Formula, Case, Theory, Remark, Result
clean W(110), "O atom (bonded to C, and to W of the surface) of intact adsorbed CO2, coverage 0.88 per nm²", PBEsol ΔSCF on r²SCAN+rVV10 geometries, "its lab check passed, but had no case like this; at best metastable, as a reacted form is lower", "core-level O 1s binding energy (from the Fermi level, calibrated to one measured line) 530.88 eV"
wurtzite Al0.67Sc0.33N with Ca on 2.08% of the cation sites and Si on 2.08% of the cation sites, "stress-free, one quasi-random Al30Sc16SiCaN48 cell, single domain", r²SCAN+rVV10, not checked against measurements, "piezoelectric constant e33 2.52 C/m²; piezoelectric constant e31 -0.69 C/m²; piezoelectric constant e15 -0.27 C/m²; piezoelectric constant e31,f of a clamped film -2.31 C/m²"
amorphous InGaZnO4 of low density (4.75 g/cm³), "Zn atom (bonded to 4 O; 3.43 Å from the defect) at interstitial H (charge -1; as a hydroxyl; nearest metals Zn at 2.5 Å, In at 2.6 Å, Zn at 2.6 Å, In at 3.0 Å and Zn at 3.0 Å)", LAK on r²SCAN geometries, "such values missed their lab check; a learned potential made the glass; it may ionize in a larger cell; metals trap two of the electrons, and in HSE06 such forms are almost never as stable as charge +1", quadrupole coupling C_Q of ⁶⁷Zn 37.4 MHz
amorphous GeS2, "reaction Ge-S + HF → Ge-F + H-S of one molecule with one Ge-S bond, at one 2.25 Å bond picked for a low transition state, with the attacked Ge bonded to 4 S, and the leaving S to 2 Ge at an angle of 104° to the bond", r²SCAN+rVV10, "barely checked against measurements; a learned potential made the glass; other bonds change too; probably about 0.2 eV too low, to judge by coupled cluster on molecules; the highest of 2 saddles; includes a lasting rearrangement of the glass; a higher saddle may lie on the way", transition-state energy (relative to the free gas and the empty glass) 0.00 eV